DFT results

When the elementary step Ti(N(CH3)2)_ad → Ti_ad + N(CH3)2_ad on aluminum-terminated Al3Ti(110) is calculated with optB88-vdW//rev-vdW-DF2 (remark: this method puts whole depositions too far uphill; the program warned about an electronic state), the reaction energy (each species adsorbed separately) is 0.40 eV.

When the reaction CH3CH2CH3* → CH3CH2CH2* + H* on Al/Co-terminated CoAl(110) is calculated with r2SCAN+rVV10//rev-vdW-DF2 (remark: not checked against measurements; the slab's lower magnetic state isn't used), the reaction energy (each species adsorbed separately) is -0.41 eV.

When the splitting of surface-bound SiCl2I into surface-bound SiClI and one chlorine adatom on the molybdenum/silicon-terminated (110) face of tetragonal MoSi2 is calculated with optB88-vdW//rev-vdW-DF2 (remark: not checked against measurements), the reaction energy (each species adsorbed separately) is 0.03 eV.

We ran r2SCAN+rVV10 on the reaction Hf(NEtMe)4 → Hf(NEtMe)3* + NEtMe* (Hf(NEtMe)4 = tetrakis(ethylmethylamido)hafnium) on clean Cu(100) (1.01 nm² supercell) (remark: not checked against measurements) and found that its reaction energy (from the separated reactants to the adsorbed products, with the surface annealed) is -2.49 eV.

When the reaction TiCl4 → TiCl4* (between the inhibitors) at a full inhibitor layer of bis(dimethylamino)dimethylsilane (bound by SiMe2(NMe2)2 → SiC6H17N2* + ½ H2; 1.9 per nm²) on bare Ru(0001) (1.57 nm² cell) is calculated with rev-vdW-DF2//r2SCAN+rVV10 (remark: not checked against measurements; other bonds change too; the inhibitors move aside, over an unknown barrier), the reaction energy (from the separated reactants to the adsorbed products) is -1.88 eV.

When the reaction MoCp2H2 → C10H11Mo* + H* (by C-H scission, with further changes of bonds; MoCp2H2 = bis(cyclopentadienyl)dihydridomolybdenum) on clean C54-TiSi2(001) surface (1.57 nm² supercell) is calculated with rev-vdW-DF2//r2SCAN+rVV10 (remark: not checked against measurements; other bonds change too; the slab has a lower form), the reaction energy (from the separated reactants to the adsorbed products) is -2.34 eV.

When the reaction Ni(CH2CHCH2)* + H* → Ni* + CH3CHCH2* on Ni-terminated δ-Ni2Si(100) (axes b < a < c) is calculated with RPBE//rev-vdW-DF2 (remark: this method puts whole depositions too far uphill), the reaction energy (each species adsorbed separately) is -0.45 eV.

When the reaction Ge-H* + Hf(NMe2)4 → Ge-Hf(NMe2)3* + HNMe2 (Hf(NMe2)4 = tetrakis(dimethylamido)hafnium) on Si0.5Ge0.5(100)-(2×1), with one H on each dimer atom (1.22 nm² cell) is calculated with rev-vdW-DF2//r2SCAN+rVV10 (remark: not checked against measurements; one random arrangement of the alloy), the reaction energy (from the separated reactants to the adsorbed products) is -0.98 eV, the reaction energy (from the separated reactants to the separated products) is -0.34 eV, the reaction energy (from the separated reactants to the separated products, with the surface annealed) is -0.45 eV and the desorption energy of the gaseous product is 0.64 eV.

When the reaction Al(C2H5)(Cp)* → Al(Cp)* + C2H5* on Al-terminated θ-CuAl2(001) is calculated with rev-vdW-DF2 (remark: this method puts whole depositions too far uphill; a bond is so stretched that an adsorbate may be little more than its pieces), the reaction energy (each species adsorbed separately) is -0.04 eV.

When CH3CH2CH2C(ads) → CH3CH2CHC(ads) + H(ads) on the Ir(211) surface is calculated with RPBE//rev-vdW-DF2 (remark: not checked against measurements), the reaction energy (each species adsorbed separately) is -0.18 eV.

We ran rev-vdW-DF2//r2SCAN+rVV10 on the reaction NH2* + H* → NH3(g) (recombinative desorption) at two neighbouring top atoms (Ga-NH2 and Ga-H) on otherwise hydrogen-covered GaN (0001) face with a single Al atom incorporated at the closest equivalent outermost-layer site not directly bonded to the reaction center (0.75 ML H coverage, 1.05 nm² surface cell) (remark: not checked against measurements; the surface rearranged as it relaxed) and found that its reaction energy (to the separated products) is 2.64 eV, its reaction energy (to the adsorbed products, before desorption) is 0.89 eV and its desorption energy of the gaseous product is 1.75 eV.

When the reaction [CH3O3S]* + MoCl5 → Cl* + [CH3O3S]MoCl4 at a full inhibitor layer of methanesulfonic acid (bound by MeSO3H + OH* → CH3SO3* + H2O; 3.6 per nm²), less one molecule per cell, on a-Al2O3 with an OH site density of 7.2 sites/nm² (1.11 nm² supercell) is calculated with HSE06-D3(BJ)//r2SCAN+rVV10 (remark: not checked against measurements; in the adsorbed product the ligand only bridges to the surface; one patch of a glass that a learned potential made; the slab has a lower form), the reaction energy (from the separated reactants to the adsorbed products) is -0.54 eV.

We ran RPBE//r2SCAN+rVV10 on the reaction AsH2* → AsH* + H* (decomposition of an adsorbed fragment; the group's H moves to a surface Si atom that is two bonds from its site, and its As atom bonds to a surface Si atom that is two bonds from its site) at the two atoms of one dimer (Si-AsH2 and Si-H) on Si(001)-(2×1), bare except at the reaction site (2.36 nm² surface cell) (remark: not checked against measurements; a bare dimer is flat rather than buckled in some state; its electronic state is in doubt) and found that its reaction energy is -0.40 eV.

When the reaction CHCHCHCHCHCO* + O* → CCHCHCHCHCO* + OH* on Rh(111) is calculated with rev-vdW-DF2 (remark: not checked against measurements), the reaction energy (each species adsorbed separately) is 0.06 eV.

When the reaction InMe3 → InMe2* + Me* (InMe3 = trimethylindium) on amorphous HfO2 with 6.7 OH per nm² (1.19 nm² cell) is calculated with HSE06-D3(BJ)//r2SCAN+rVV10 (remark: not checked against measurements; one patch of a glass that a learned potential made), the reaction energy (from the separated reactants to the adsorbed products) is -1.04 eV.

When the reaction [C4H9O3P]H* + Hf(NMe2)4 → [C4H9O3P]Hf(NMe2)3* + HNMe2 (Hf(NMe2)4 = tetrakis(dimethylamido)hafnium) at a full inhibitor layer of butylphosphonic acid (bound by BuPO3H2 + OH* → PC4H10O3* + H2O; 4.7 per nm²) on amorphous Ta2O5 with 4.7 OH per nm² (1.27 nm² cell) is calculated with HSE06-D3(BJ)//r2SCAN+rVV10 (remark: not checked against measurements; one patch of a glass that a learned potential made; the slab has a lower form), the reaction energy (from the separated reactants to the adsorbed products) is 0.53 eV.

We ran r2SCAN+rVV10//rev-vdW-DF2 on Al(CH3CH(CH2)CH3)Cl(ad) → AlCl(ad) + CH3CH(CH2)CH3(ad) (γ-TiAl(110) slab, Al termination) (remark: this method puts whole depositions too far uphill; the slab's lower magnetic state isn't used) and found that its reaction energy (each species adsorbed separately) is 0.43 eV.

When the etch step (*Ge)3GeCl + H(g) → (*Ge)2GeHCl + *Ge• (H• breaking the Ge-Ge back bond) on mono-Cl-terminated Ge(111), one Cl per top-layer Ge (1.25 nm² surface cell) is calculated with HSE06-D3(BJ)//r2SCAN+rVV10 with a ωB97M-V cluster correction (remark: not checked against measurements; its electronic state is in doubt), the reaction energy (from the separated reactants to the product) is -0.69 eV.

We ran r2SCAN+rVV10//rev-vdW-DF2 on detachment of CH2CHCCH2 from surface-bound Mo(CH2CHCCH2), with both CH2CHCCH2 and Mo staying adsorbed, on Mo(110) (remark: this method puts whole depositions too far uphill; a bond is so stretched that an adsorbate may be little more than its pieces) and found that its reaction energy (each species adsorbed separately) is -0.37 eV.

We ran ωB97M-V//r2SCAN+rVV10 on the reaction HfCl4 → HfCl4* (between the inhibitors) at a full inhibitor layer of trimethoxy(propyl)silane (bound by Si(nPr)(OMe)3 + H* → SiC5H13O2* + CH4O; 2.0 per nm²) on a-TiO2 with an OH site density of 4.1 sites/nm² (1.46 nm² supercell) (remark: not checked against measurements; one patch of a glass that a learned potential made) and found that its reaction energy (from the separated reactants to the adsorbed products) is -2.20 eV.

When the etch step (*Cl)2(*N)GaCl → the surface without it + GaCl3(g) (GaCl3 leaving; once the site has reacted with 3 Cl2) on uncovered GaN (10-10) crystal face (0.99 nm² surface cell) is calculated with HSE06-D3(BJ)//r2SCAN+rVV10 (remark: not checked against measurements; it's only for a move to another site), the reaction energy (to the adsorbed products, before desorption) is -1.13 eV.

We ran rev-vdW-DF2//r2SCAN+rVV10 on the reaction OH* + pyrrole → NC4H4* + H2O on methylated a-SiO2 slab modeling SiOCH, bearing 2.8 Si-CH3 groups and 1.4 OH groups per nm² (1.45 nm² supercell) (remark: not checked against measurements; one patch of a glass that a learned potential made; the slab may have a lower form) and found that its reaction energy (from the separated reactants to the adsorbed products) is 0.04 eV, its reaction energy (from the separated reactants to the separated products) is 0.37 eV and its desorption energy of the gaseous product is 0.33 eV.

We ran r2SCAN+rVV10 on the reaction Ru(PhEt)(Et-chd) → Ru(PhEt)* + Et-chd* (Ru(PhEt)(Et-chd) = (1-ethyl-1,4-cyclohexadiene)(ethylbenzene)ruthenium) at a full inhibitor layer of 3-hexyne (bound by hexyne → C6H9* + ½ H2; 2.8 per nm²), less one molecule per cell, on clean (100)-oriented TiN surface (1.78 nm² supercell) (remark: not checked against measurements) and found that its reaction energy (from the separated reactants to the adsorbed products) is -1.33 eV.

We ran optB88-vdW//r2SCAN+rVV10 on the reaction CHO2* → H* + CO2 at a full inhibitor layer of HCOOH (bound by HCOOH → CHO2* + ½ H2; 7.4 per nm²) on clean W(110) (1.48 nm² supercell) (remark: r2SCAN+rVV10 missed its lab check on layers' densities and losses) and found that its reaction energy (to the adsorbed products) is 0.59 eV, its reaction energy (to the separated products) is 1.89 eV and its desorption energy of the gaseous product is 1.30 eV.